DFT results

Within LC-ωPBE-D3(BJ)/SMD//B3LYP-D4, W-O bond breaking by H₃PO₄(aq) in WO₃ modeled as a WO₂(OH)-OWO₂OH cluster (6 additional explicit waters, etchant concentration 1 mol/L, via initial coordination of the entering group to the metal) (remark: this method missed its lab check; the change with temperature is unreliable; the vibrations don't confirm a saddle; the metal has fewer neighbors than in many solids, so may react far more easily than its film; the metal may hold too few waters; ωB97M-V's barriers on metals are below measured ones; forms with a further bridge, which can be much lower, were left out) is found to have a common logarithm of the transition-state theory (TST) rate per bond per second in 1 molar etchant at 80 °C of 7.0 and a common logarithm of the transition-state theory (TST) rate per bond per second in 1 molar etchant at 160 °C of 8.0.
the breaking of the Si-N bond by OH⁻(aq) in SiN_x modeled as the cluster SiF₃-NHSiH₃ (1 M etchant, 6 more waters treated explicitly, associative channel, distinct from the lowest-lying path found) was studied in PBE0-D3(BJ)/SMD//B3LYP-D4 (remark: this method missed its lab check; ωB97M-V's Si-N barriers are far below those from measured etch rates), where its Δ‡G at 25 °C (greatest increase from the reactants or any preceding local minimum) equals 52.0 kJ mol⁻¹.
Within LAK on r2SCAN geometries, an O atom (of a hydroxyl; neighbours Zn at 2.05 Å (which has 4 O), Zn at 2.10 Å (5 O), In at 2.30 Å (6 O); H at 0.969 Å; 0.97 Å from the defect) at interstitial H (charge +1; as a hydroxyl; nearest metals Zn at 2.4 Å, Zn at 2.5 Å, Zn at 2.6 Å, Zn at 2.7 Å and In at 2.7 Å) in amorphous ternary oxide containing indium and zinc in a mole ratio of 1 to 2 (remark: such values missed their lab check; a learned potential made the glass) is found to have a C_Q (e²qQ/h) of ¹⁷O of -6.66 MHz and an EFG asymmetry parameter η of 0.41.
a single P adatom on the W(211) surface was studied in PBEsol, where its d_TS(ad–W), shortest, lowest-barrier hop equals 2.43 angstrom, its elevation above the unadsorbed surface's outermost atom at the activated state of the easiest hop equals 1.18 angstrom, its Bader charge at the saddle point of the lowest-barrier hop equals -0.73 e and its magnitude of the adatom's Hirshfeld spin moment at the transition state of the lowest-barrier hop equals 0.00 Bohr magnetons.
Within r2SCAN+rVV10, the reaction H* + H* → H2(g) (recombinative desorption) at two bonded surface atoms (Ga-H and As-H) on otherwise clean (110) surface of GaAs subjected to +1.5% strain in the surface plane (1.39 nm² supercell) (remark: this method missed its lab check on barriers; a higher saddle may lie on the way) is found to have a reaction barrier of 1.39 eV and a reverse barrier height with respect to the products in their adsorbed state of 1.28 eV.
Within r2SCAN+rVV10 with HSE06 band edges, Y on Ga's site in GaAlSb2 [P-4m2] (an ordered alloy, with the pure elements as reservoirs) (remark: not checked against measurements) is found to have a formation energy with the Fermi level at midgap of -0.25 eV and a stable charge state q at midgap E_F of 0.00 e.
Within HSE06, the complex formed by magnesium replacing gallium and cadmium replacing gallium in wurtzite gallium(III) nitride [P6₃mc, hexagonal] (charge -1, spin 1/2, about Cs symmetry, nucleus: Ga with 4 N at 1.92 to 1.97 Å, 4.43 Å from the atom with the most spin, mean of 2 alike) is found to have a ⁶⁹Ga quadrupole coupling constant of -10.1 MHz, an EFG asymmetry parameter η of 0.33, a net spin within the atom's Voronoi cell of 0.001 electrons, a p-projected spin magnetization within the atom's PAW sphere of 0.001 electrons and a d contribution to the site's PAW-sphere spin magnetisation of 0.001 electrons.
Within TASK on r2SCAN geometries, crystalline GaSb (F-43m) containing 6.25 Si_Sb impurities per hundred Sb sites (1.1×10²¹ cm⁻³) (without spin-orbit coupling, r2SCAN+rVV10 cell size and shape kept as before doping, periodically spaced neutral dopants) (remark: the same calculation in HSE06 missed its lab check) is found to have a computed ΔE_g (undoped host, same hole density, jellium background) of 0.002 eV, an increase in the absorption threshold energy on adding the same number of holes to the undoped host in jellium of 0.732 eV, an optical effective mass m*_opt of the dopant-free host with as many holes and a uniform neutralizing background of 0.336 m₀ and an unscreened plasma energy of the undoped host at the same hole concentration with a jellium background of 2.12 eV.